Simulation summary

Li5ReO6 (C2/m, monoclinic), Li monovacancy, site 4h at 0 0.17 0.5, in the growth that favours it most
functional: r²SCAN with HSE06 band edges
formation energy at the VBM for charge state +1: 1.33 eV
formation energy at the VBM for charge state 0: 1.87 eV
formation energy at the VBM for charge state -1: 3.31 eV

ZnGa2Se4 (P-42m, tetragonal), Se monovacancy, in the growth that favours it most
functional: r²SCAN with HSE06 band edges
remark: further charges may be stable
formation energy at the VBM for charge state +2: 0.21 eV
formation energy at the VBM for charge state +1: 1.37 eV
formation energy at the VBM for charge state 0: 1.95 eV
formation energy at the VBM for charge state -1: 3.98 eV
formation energy at the VBM for charge state -2: 5.84 eV

antiperovskite Sr3SnO, B-on-Sn substitution, in the growth that favours it most
functional: r²SCAN+rVV10 with HSE06 band edges
formation energy at the VBM for charge state +1: 3.33 eV
formation energy at the VBM for charge state 0: 3.03 eV
formation energy at the VBM for charge state -1: 3.12 eV

Na6MgS4 (P63mc, hexagonal), Pm-on-Na substitution, site 6c at 0.47 0.53 0.33, in the growth that favours it most
functional: r²SCAN with HSE06 band edges
remark: further charges may be stable
formation energy at the VBM for charge state +2: -4.16 eV